DFT results

LAK on r²SCAN geometries gives the nearest metal to an H on metal at an O vacancy holding one H (charge -1; with two electrons trapped on metals) in reduced-density amorphous InGaZnO$_{4}$ (ρ = 5.24 g cm⁻³) (remark: such values missed their lab check; a learned potential made the glass; some sites may ionize in a larger cell; most sites are probably less stable than at charge +1) a magnitude of the ⁶⁷Zn quadrupole coupling constant C_Q, averaged over 8 sites where the metal is Zn of 28.8 MHz, a smallest magnitude of C_Q = e²qQ/h for ⁶⁷Zn among 8 sites where the species is Zn of 16.1 MHz, a largest absolute ⁶⁷Zn quadrupole coupling constant C_Q among 8 sites occupied by Zn of 52.3 MHz and a site-to-site variation in the absolute ⁶⁷Zn quadrupole coupling constant C_Q (1σ, 8 zinc sites) of 12.8 MHz.